Simulation summary

Calculations on TiClI3 in #186 (at a pressure of 6 GPa) with MACE-MPA-0+D3(BJ) (machine-learned potential) (remark: without LO-TO splitting) yield a maximum zone-center phonon frequency (no LO-TO splitting) of 461 cm^-1.
Calculations on TiAgB in #63 (+2.4% biaxial strain parallel to (100), zero out-of-plane strain) with MACE-MPA-0 (machine-learned potential) (remark: without LO-TO splitting) yield a maximum zone-center phonon frequency (no LO-TO splitting) of 750 cm^-1.